Calculated properties

With r2SCAN molecular dynamics, we obtain for the recoil ejection of Cl from the surface of initially bare TiN(111), ending in Ti, then modified (N replaced by 3 Cl: 1.1 per nm²) (kick along the outward normal to the Cl atom, which has 3 Cl-Ti bonds to the surface and is outermost, 0.93 nm² cell at 0 K, one trajectory after a recoil of 5.44 eV) an E$_{⊥}$(Cl) at t = 9.78 fs of 4.69 eV, an E$_{⊥}$(Cl) at t = 21.14 fs of 3.46 eV, an E$_{⊥}$(Cl) at t = 34.5 fs of 2.44 eV, an E$_{⊥}$(Cl) at t = 47.62 fs of 1.80 eV, an E$_{⊥}$(Cl) at t = 64.46 fs of 1.29 eV and an E$_{⊥}$(Cl) at t = 86.91 fs of 0.96 eV.
With r2SCAN+rVV10, we obtain for the band of the antisymmetric C-H stretch of CH3 bonded to N (mixed with the symmetric C-H stretch of CH3 bonded to N; the lower in wavenumber of 2 such; 6 modes per cell) at the reacting site after the step Hf(NMe2)4 → Hf(NMe2)3* + NMe2* on pristine Al(111) (1.1 nm² cell) (remark: not checked against measurements; the product may have lower forms) an I$_{IR}$ per cell (E ⊥ surface) of 65 km/mol.